First-principles data

According to r2SCAN, a Pt(Ge) center in A15 triniobium germanide (1 in 8) has a ΔE_sub of -0.6 eV.

At the PET-MAD-S 1.6 (machine-learned potential) level, a Hf(Ta) center in TaIr2Cu in P4/mmm, tetragonal (1 in 8) shows a ΔE_sub of -1.1 eV.

According to PBEsol, an As(Ge) center (site 1 of 3) in La2Ni3AlGe4 in C222, orthorhombic (1 in 12) has a ΔE_sub of -0.2 eV.

At the r2SCAN+rVV10 level, a Co(Ni) center in MnRh4NiGa2 in P4/mmm, tetragonal (1 in 4) shows a ΔE_sub of 0.1 eV.

At the MACE-MPA-0 (machine-learned potential) level, a Fe(Mo) center in beta-Mn-type Mo3Al2C (1 in 12) shows a ΔE_sub of 0.2 eV.

At the PET-OMAD-S (machine-learned potential) level, a Zn(Cd) center (site 2 of 7) in MgCd7S4Se4 in P1, triclinic (1 in 14) shows a ΔE_sub of -0.2 eV.

According to r2SCAN, a Si(As) center (next to 3 Au and 6 Ca) in CaAuAs in P31m, trigonal (1 in 9) has a ΔE_sub of 0.9 eV.

At the HSE06 level, Sc substituting for Zr (8-fold site) in Zr5Pb3 in P63/mcm (1 in 20) shows a ΔE_sub of -0.1 eV.

At the HSE06 level, a Cd(Au) center in KAuC2 in P4/mmm, tetragonal (1 in 8) (remark: doubtful) shows a ΔE_sub of 1.8 eV.

According to PBEsol, a substitutional vanadium impurity at the titanium site in TiMnGa4 in P4/mmm, tetragonal (1 in 4) has a ΔE_sub of 0.5 eV.

At the rVV10 level, a Cr(Mo) center (next to 3 S and 3 Se) in TaMoS3Se in P1, triclinic (1 in 4) shows a ΔE_sub of 0.6 eV.

According to r2SCAN+D3(BJ), a Cl(I) center in ZrIBr2 in Ama2, orthorhombic (1 in 8) (remark: doubtful: the cells may differ in a second way, such as a distortion that only some of them made, so their differences needn't come from the stated change) has a ΔE_sub of -1.1 eV.

At the PET-OMAD-S (machine-learned potential) level, a Ga(Sn) center (next to 8 In and 4 Sn) in In4Sn5 in I4/mmm, tetragonal (1 in 15) shows a ΔE_sub of 0.2 eV.

At the HSE06 level, a Re(Mn) center in rubidium permanganate in Pnma, orthorhombic (1 in 4) shows a ΔE_sub of -4.6 eV.

According to PET-OMat-S (machine-learned potential), Mg substituting for Ge in half-Heusler TiPtGe in F-43m (1 in 8) has a ΔE_sub of 1.4 eV.

At the PBEsol level, a Fe(Rh) center in ScRh2Ni in P4/mmm, tetragonal (1 in 16) shows a ΔE_sub of 0.8 eV.

According to PBEsol, a substitutional vanadium impurity at the silver site in wurtz-stannite Ag2CdGeS4 (1 in 8) has a ΔE_sub of 0.7 eV.

According to WC, an Y(Ca) center in CaCuF5 in C2/c, monoclinic (1 in 4) (remark: not the ground state; doubtful: it includes the strain energy of another functional's geometry) has a ΔE_sub of -4.4 eV.

At the r2SCAN+SOC level, a S(Se) center (site 2 of 8) in V9Se8 in P1, triclinic (1 in 16) (remark: doubtful: it includes the strain energy of another functional's geometry) shows a ΔE_sub of -0.7 eV.

According to HSE06, a Pb(Ni) center in face-centered cubic nickel (1 in 27) (remark: doubtful: it includes the strain energy of another functional's geometry) has a ΔE_sub of -0.2 eV.

At the optB88-vdW level, a Pb(Li) center in LiCd2GaSe4 in I-4, tetragonal (1 in 4) (remark: doubtful: it includes the strain energy of another functional's geometry) shows a ΔE_sub of 2.9 eV.

According to WC, a Ge(Al) center in InAlO2 in R-3m, rhombohedral (1 in 7) (remark: doubtful: it includes the strain energy of another functional's geometry) has a ΔE_sub of 4.1 eV.

According to PBEsol, Li substituting for Pd (5-fold site) in Ca2Pd3AgSb4 in C222 (1 in 9) has a ΔE_sub of 0.4 eV.

At the HSE06 level, a Sn(In) center in LaInAl in P31m, trigonal (1 in 9) shows a ΔE_sub of -0.2 eV.